HSE12s run on tetragonal As3Cs2Mg4Na2P (space group I4mm) finished: calculated direct band gap = 1.511 eV
HSE06 run on tetragonal Se2Si (space group I-42d), +1.2% (001) biaxial strain finished: calculated direct band gap = 3.566 eV
DD-RSH-CAM run on double perovskite La2NaO6Ta, +2.25% shear deformation between [010] and [100] finished: calculated direct band gap = 7.281 eV
DD-PBE0 run on MgHg3S3Te (space group Pmn21) finished: calculated direct band gap = 1.052 eV
B1WC run on AlB3N4 (space group P-4m2), +2.4% biaxial strain in the (001) plane finished: calculated direct band gap = 4.460 eV
HSE06 run on monoclinic BiInO4 (space group P2/c), at the lattice parameters of YBiO4 finished: calculated direct band gap = 0.805 eV
DD-RSH-CAM run on tetragonal ordered MgS0.5Se0.5 (space group I-42d) finished: calculated direct band gap = 4.680 eV
HSE06 run on hexagonal BiFTe (space group P63mc), -2% (0001) biaxial strain finished: calculated direct band gap = 2.237 eV, total energy per atom referenced to zero strain = 6.040 meV per atom, average in-plane stress (tensile positive) = -1.694 GPa